DFT results

| crystal | case | functional | remark | result |
|---|---|---|---|---|
| β-Si$_{3}$N$_{4}$(0001) with a mixed termination of 6.0 NH$_{2}$ nm⁻² and 6.0 NH nm⁻² | etch step (*N)2(*NH)Si(CF3) + H2O(g) → (*N)2(*NH)Si(OH) + CHF3(g) (H2O replacing CF3), in-plane cell area of 1.50 nm² | HSE06-D3(BJ)//r2SCAN+rVV10 | - | calculated band gap of the thin slab before the reaction step, including surface states 4.50 eV; vacuum-aligned HOMO level of the starting slab -5.23 eV; lowest unoccupied level of the slab relative to the vacuum level before reaction -0.74 eV; calculated post-step slab gap (thin slab, incl. surface states, free of gaseous products) 4.39 eV; highest occupied orbital energy ε$_{HOMO}$ of the slab relative to E$_{vac}$ (post-step, any volatile product removed) -5.08 eV; vacuum-aligned lowest unoccupied level of the product slab, free of gaseous products -0.69 eV |
| α-cristobalite SiO2(101) with 4.9 single silanols per nm² | reaction O-H* + TiCp(NMe2)3 → O-Ti(C5H5)(NMe2)2* + HNMe2 (first ligand exchange), 1.63 nm² cell | HSE06-D3(BJ)//r2SCAN+rVV10 | the saddle covers only a later part of the step | calculated E$_{gap}$ (thin slab, incl. surface states, TS) 3.83 eV |